First-principles data

MgB7 in Imma by r2SCAN → bulk elastic modulus 190 GPa